Ag3ZrMg2 [P4/mmm, no. 123] was studied in r²SCAN, where its net magnetic moment equals 0.00 μB per atom.
CuBi2SbO6 [P2_1/c, no. 14] was studied in r²SCAN, where its volume equals 13.7 Å³ per atom.
Within r²SCAN, Zn2PtBa [R3m, no. 160] is found to have a shear modulus of 19.7 GPa, a Young's modulus of 53.3 GPa, a Poisson ratio of 0.35, a density of 7.95 g/cm³, a hydrostatic bulk modulus of 56.8 GPa and a universal anisotropy index of 1.8.
Al6Ag2Cu [Immm, no. 71] was studied in r²SCAN, where its mean Bader basin volume (Cu) equals 28.6 Å³, its mean Bader basin volume (Ag) equals 32.8 Å³ and its mean Bader basin volume (Al) equals 10.6 Å³.
Cu3AsF12 [Im-3m, no. 229] was studied in r²SCAN, where its mean Bader charge (Cu) equals 1.62 e, its mean Bader charge (As) equals 3.29 e and its mean Bader charge (F) equals -0.68 e.
Within r²SCAN, Ir2NiCa2 [Immm, no. 71] is found to have a shear modulus of 46.4 GPa, a Young's modulus of 122 GPa, a Poisson ratio of 0.32, a density of 8.83 g/cm³, a hydrostatic bulk modulus of 102 GPa and a universal anisotropy index of 1.3.
Within r2SCAN+rVV10, C2H3CuO2 [P21/m] is found to have a distance to the next valence band of 0.00 eV.
Within r²SCAN, Sr2BN2Cl [Pnma, no. 62] is found to have a distance to the next valence band of 0.00 eV.
CsMnIn2Br5 [I4/mcm] was studied in r2SCAN+U+rVV10, where its net magnetic moment equals 0.00 μB per atom.
Within r2SCAN+rVV10 shifted to the HSE06 gap, Pb2RaP2 [R-3m, no. 166] is found to have a refractive index at 589 nm (across c) of 4.77 and a refractive index at 589 nm (along c) of 3.74.
TlGdSe2O8 [P-3m1, no. 164] was studied in r²SCAN, where its mean spins with what they induce (Gd) equals 7 μB.
sodium scandium diphosphate (NaScP2O7) [P2_1/c, no. 14] was studied in r²SCAN, where its elastic constant (C44) equals 38.7 GPa, its elastic constant (C55) equals 22.9 GPa, its elastic constant (C66) equals 41.3 GPa, its elastic constant (C15) equals 3.3 GPa, its elastic constant (C25) equals -5.6 GPa and its elastic constant (C35) equals 7.9 GPa.
Ca4P6N12S [I-43m, no. 217] was studied in r²SCAN, where its shear modulus equals 59.0 GPa, its Young's modulus equals 156 GPa, its Poisson ratio equals 0.32, its density equals 2.79 g/cm³, its hydrostatic bulk modulus equals 148 GPa and its universal anisotropy index equals 0.09.
Ac3CeK3O8 [R-3m, no. 166] was studied in r2SCAN shifted to the HSE06 gap + SOC, where its refractive index at long wavelengths equals 1.79, its electronic permittivity equals 3.19, its refractive index at 589 nm equals 1.82, its birefringence at long wavelengths equals 0.114, its birefringence at 589 nm equals 0.125 and its Abbe number equals 35.
CaZn2Ti2O7 [Imm2] was studied in r²SCAN, where its quadrupole coupling size (Zn) equals 13.7 MHz, its highest NQR line (Zn) equals 3.66 MHz, its field gradient Vzz (Ti) equals -3.94 ×10²¹ V/m², its field gradient's asymmetry (Ti) equals 0.74, its quadrupole coupling size (Ti) equals 23.5 MHz and its highest NQR line (Ti) equals 4.75 MHz.
Within r2SCAN+rVV10, PdAg2Cs3Br9 [P-3m1, no. 164] is found to have an interband ε2 (0.5 eV) of 22, an interband ε2 (0.75 eV) of 22, an interband ε2 (1 eV) of 13, an interband ε2 (1.25 eV) of 8.1, an interband ε2 (1.5 eV) of 5.6 and an interband ε2 (2 eV) of 2.7.
Within r2SCAN+rVV10, ZrSrTl2Se4 [P2/m, no. 10] is found to have a volume of 28.6 Å³ per atom.
Within r²SCAN, In5PdNiSr [Imm2, no. 44] is found to have a bulk modulus of 66 GPa.
Within r²SCAN, Ag3Ga2Al4 [P-1] is found to have an electrons per atom (filled shells, Al 3p) of 2.2 and a band centre from the Fermi level (filled shells, Al 3p) of -4.47 eV.
NbTa2ScC4 [P2/m, no. 10] was studied in r²SCAN, where its shear modulus equals 215 GPa, its Young's modulus equals 516 GPa, its Poisson ratio equals 0.20, its density equals 10 g/cm³, its hydrostatic bulk modulus equals 287 GPa and its universal anisotropy index equals 0.08.
La2SiO4Te [Pbcm, no. 57] was studied in r2SCAN shifted to the HSE06 gap, where its refractive index at 589 nm (along a) equals 2.46, its refractive index at 589 nm (along b) equals 2.45 and its refractive index at 589 nm (along c) equals 2.41.
Within r²SCAN, ZrTi2Ta [P4/mmm] is found to have a states at Fermi level with spin-orbit coupling of 0.94 per eV per atom and a cohesive energy with spin-orbit coupling of 5.55 eV/atom.
AcFeO3 [Imma] was studied in r2SCAN+U, where its mean Bader basin volume (Fe) equals 7.2 Å³, its mean Bader basin volume (Ac) equals 20.0 Å³ and its mean Bader basin volume (O) equals 12.1 Å³.
Within r²SCAN, terbium tantalate (TbTaO4) [C2/c, no. 15] is found to have a bulk modulus of 166 GPa.